Computed values

We ran r²SCAN+rVV10 on ordered Cs0.5Rb0.5S in Pmmn and found that its calculated density is 3.01 g/cm^3, its energy relative to competing phases is 15 meV per atom and its cohesive energy of the solid is 3.04 eV/atom. When B4O5S in P-1 is calculated with r²SCAN+rVV10, the calculated density is 2.05 g/cm^3 and the cohesive energy of the solid is 6.44 eV/atom.